crystal	symmetry	case	theory	remark	result
monoclinic Sn2AgScSe4	P2/m, monoclinic	neutral Sn_Sc, 32-atom simulation cell	DFT-r2SCAN	-	mean outward NN displacement Δr around the defect 0.175 Å; largest atomic shift in the host crystal 0.187 Å
V2AuS4	Imm2	(100) surface, 6.3 Å film	r2SCAN+rVV10	-	specific surface energy 1.19 J/m^2
Al4PAsSb2	P3m1	(11-20) surface, 4.1 Å film	HISS	doubtful: it includes the strain energy of another functional's geometry	specific surface energy 0.55 J/m^2
(10-10) hexagonal Au3Co2Hf3 surface	P-62m, hexagonal	18.0 Å thick film	DFT-r2SCAN	-	DOS near E_F (about ±0.2 eV) 0.575 states/eV per atom